Computed values

One He atom in a-WO<sub>3</sub> was studied in r2SCAN on r2SCAN+rVV10 geometries (remark: not checked against measurements; a learned potential made the glass; its cells are open ones, with large voids; in some cells the top is approximate, as no saddle converged, or the barrier is only a lower bound for its path, or a lower path may be missing), where its 3-cell median of the bottleneck energy on the easiest permeation path through the glass, relative to the permeant in vacuum equals 0.00 eV.

Within r2SCAN+rVV10//rev-vdW-DF2, solid Ti(C12H28N2Si2)2 (C12H28N2Si2 has SMILES C[Si](C)(C)[N-]C1CCCCC1[N-][Si](C)(C)C) (molecular crystal, space group P31, 3 formula units per primitive cell, hypothetical crystal structure derived from that of the Zr analogue) (remark: the same calculation in rev-vdW-DF2 missed its lab check on differences between like compounds) is found to have a sublimation energy excluding zero-point and thermal contributions of 143.4 kJ mol⁻¹ and a ΔH<sub>sub</sub>(298 K) estimated as ΔE<sub>static</sub> − 2RT of 138.4 kJ mol⁻¹.

Within PBE0-D4//rev-vdW-DF2, solid Ga(C13H25N2)(Me)2 (C13H25N2 has SMILES CC(=CC(C)=NC(C)(C)C)[N-]C(C)(C)C) (molecular crystal, space group Fdd2, 2 formula units per primitive cell, hypothetical packing copied from the Al analogue) (remark: the same calculation in rev-vdW-DF2 missed its lab check on differences between like compounds) is found to have a sublimation energy excluding zero-point and thermal contributions of 98.4 kJ mol⁻¹, a ΔH<sub>sub</sub>(298 K) estimated as ΔE<sub>static</sub> − 2RT of 93.5 kJ mol⁻¹ and a D4 dispersion contribution to the static sublimation energy of 109.8 kJ mol⁻¹.

the reaction SiHCl3* → SiCl3* + H* on Si-terminated C54-TiSi2(111) precovered with 8.8 Br per nm² (1.36 nm² cell) was studied in harmonic transition-state theory on r2SCAN+rVV10//rev-vdW-DF2 (remark: the same calculation in rev-vdW-DF2 missed its lab check on clean surfaces' barriers; the layer has a lower arrangement that the search missed; the surface itself rearranges; the search may have missed a lower arrangement of the layer; may include a further rebuilding of the surface; the layer is metastable; may be too fast, as any rise to the separated fragments isn't counted), where its common logarithm of the reaction probability per surface collision from the gas phase at 300 °C, layer blocking not included equals -15.5.